| Formula | Space group | Case | Functional | Remark | Result |
|---|---|---|---|---|---|
| dissociative attachment of a free electron to ZnClBr (gas phase, products ZnCl⁻ and Br) | - | - | r²SCAN-D4//ωB97X-D3(BJ) | not checked against measurements | thermochemical threshold energy at 0 K 1.81 eV |
| cubic TaC | - | tin replacing tantalum | r²SCAN | not checked against measurements | relaxation volume 4.2 Å³; slope of the formation energy with tensile biaxial strain in the (001) plane -145 meV/%; slope of the formation energy with tensile strain under uniaxial stress along [100] -62 meV/% |
| wurtzite BeO | No. 186 | indium replacing beryllium, charge state -1 | r²SCAN | - | displacement of In from the lattice site 0.12 Å |
| In-Ga-Zn oxide (amorphous, 1:3:2 metal atomic ratio) | - | O atom (neighbours Ga at 1.93 Å (which has 4 O), Ga at 1.96 Å (4 O), Ga at 1.99 Å (4 O), In at 2.44 Å (4 O); 2.37 Å from the defect) at an O vacancy holding two H (charge 0; as two H on metals; the missing O was bonded to 2 In and 1 Ga; nearest metals In at 1.8 Å, Ga at 1.8 Å, In at 2.3 Å, Ga at 3.1 Å and Ga at 3.2 Å) | r²SCAN | such values missed their lab check; a learned potential made the glass | quadrupole coupling C_Q of ¹⁷O 3.76 MHz; field-gradient asymmetry η 0.42 |
| a-InZnO (In:Zn = 2:1) | - | In atom (bonded to 7 O; to 6 O without the defect; 3.93 Å from the defect) at an O vacancy holding two H (charge 0; as two H on metals; the missing O was bonded to 4 In; nearest metals In at 2.1 Å, In at 2.2 Å, In at 2.7 Å, In at 3.0 Å and In at 3.5 Å) | HSE06 on r²SCAN geometries | such values missed their lab check, which had only other elements; a learned potential made the glass; the structure isn't a minimum in HSE06 | quadrupole coupling C_Q of ¹¹⁵In -179 MHz |
| reaction cyclo[C(CH3)CH2CH2CHCH]* → MeCpH* + H* on Ir(111) | - | MeCpH: 1-methylcyclopentadiene | RPBE//rev-vdW-DF2 | not checked against measurements | reaction energy (each species adsorbed separately) -0.37 eV |
| In-Ga-Zn oxide (amorphous, 4:2:3 metal atomic ratio) | - | O atom (neighbours Ga at 1.87 Å (which has 4 O), Ga at 1.90 Å (4 O), Zn at 2.10 Å (4 O), In at 2.38 Å (5 O); 2.35 Å from the defect) at interstitial H (charge -1; as H on metal; nearest metals In at 1.9 Å, In at 1.9 Å, Ga at 2.8 Å, Ga at 2.9 Å and In at 3.2 Å) | LAK ΔSCF on r²SCAN geometries | not checked against measurements; a learned potential made the glass; usually not the lowest form at this charge; without the cell's charged background, about 0.2 eV higher per unit of positive charge | core-level O 1s binding-energy shift (relative to its element's mean in the defect-free film) 0.21 eV |
| Hf(OiPr)4 adsorbed on 4H-SiC(0001), with one OH on each top Si atom | - | coverage 0.56 per nm², intact | RPBE-D3//r²SCAN+rVV10 | not checked against measurements; an idealized termination; counts from the monomer, though the vapour can be largely dimers | adsorption energy (negative if bound) -0.86 eV |
| gaseous Si(allyl)H3 | - | name: (allyl)silane | binary-encounter-Bethe (BEB) theory on Hartree-Fock orbitals with an ωB97M-V threshold | not checked against measurements | peak total electron-impact ionization cross section 11.5 Å²; electron energy at the peak of the ionization cross section 70 eV |
| polar o-Hf0.5Zr0.5O2 with 6.25% of the cations replaced by La and 1.56% of the O sites left vacant as compensation | - | (001) thin film under -2% biaxial strain, one quasirandom Hf15Zr15La2O63 supercell | r²SCAN+rVV10 | not checked against measurements | mean static permittivity (at fixed strain) 25.1; static permittivity normal to the film (at fixed strain) 32.9; mean optical permittivity 4.88; static permittivity along the long axis a (at fixed strain) 19.7; static permittivity along b (at fixed strain) 22.7; static permittivity along the polar axis c (at fixed strain) 32.9 |
| gaseous bis(tert-butylamino)silane (SiH2(NHtBu)2) | - | C atom (bonded to 3 H and C; one of 6 alike), isolated molecule | HSE06 ΔSCF on r²SCAN+rVV10 geometries | - | core-level C 1s binding energy (from the vacuum level, calibrated to one measured line) 290.16 eV; core-level C 1s binding-energy shift (relative to C bonded to 4 H in gaseous CH4) -0.68 eV |
| amorphous InGaZnO4 of low density (5.24 g/cm³) | - | O atom (bonded to 1 In, 1 Ga and 1 Zn; 2.79 Å from the defect) at interstitial H (charge -1; as H on metal; nearest metals In at 1.8 Å, In at 2.9 Å, Zn at 3.3 Å, In at 3.4 Å and Zn at 3.5 Å) | r²SCAN | not checked against measurements; a learned potential made the glass; usually not the lowest form at this charge; without the cell's charged background, about 0.2 eV higher per unit of positive charge; with the core hole its sign may differ | initial-state O 1s binding-energy shift (relative to its element's mean in the defect-free film) -0.13 eV; initial-state O 1s binding-energy shift (relative to the same atom without the defect) -0.16 eV |
| Si | - | substitutional selenium, charge +1, spin 1/2, about Td symmetry, nucleus: Si with 4 Si at 2.36 Å, 5.92 Å from the atom with the most spin, mean of 24 alike | r²SCAN on HSE06 geometries | the isotropic part lacks core polarization | isotropic ²⁹Si hyperfine coupling a -2.69 MHz; axial ²⁹Si hyperfine coupling b (A∥ = a + 2b) -0.10 MHz |
| surface reaction CCO_ads → CO_ads + C_ads over Mo(321) | - | - | optB88-vdW//rev-vdW-DF2 | not checked against measurements | reaction energy (each species adsorbed separately) 0.04 eV |
| amorphous SiO2 with 4.1×10¹⁴ OH/cm² | - | reaction C11H19O2* + H* → Hthd at a full inhibitor layer of 2,2,6,6-tetramethyl-3,5-heptanedione (enol) (bound by Hthd + OH* → C11H19O2* + H2O; 1.4 per nm²), surface cell area 1.45 nm² | transition-state theory on optB88-vdW//r²SCAN+rVV10 | r2SCAN+rVV10 missed its lab check on layers' densities and losses; one patch of a glass that a learned potential made; the reference surface relaxed to a lower form; the slab has a lower form | Arrhenius activation energy of the forward reaction (250 °C) 2.24 eV; log10 of the rate constant of the forward reaction in s⁻¹ (250 °C) -8.5; log10 of the reverse rate constant in s⁻¹ (250 °C) 10.3; Arrhenius activation energy of desorption of the gaseous product (250 °C) 1.42 eV; log10 of the rate constant of desorption of the gaseous product in s⁻¹ (250 °C) 3.8 |
| ZrO2 in the monoclinic P21/c phase with cation-site fractions of 6.25% Gd and 3.12% Si and a compensating O-site vacancy fraction of 1.56% | - | fully relaxed Zr29Gd2SiO63 supercell, one special quasi-random structure | r²SCAN | - | mean static permittivity (at fixed strain) 20.0; lowest principal static permittivity (at fixed strain) 17.1; middle principal static permittivity (at fixed strain) 20.0; highest principal static permittivity (at fixed strain) 22.7 |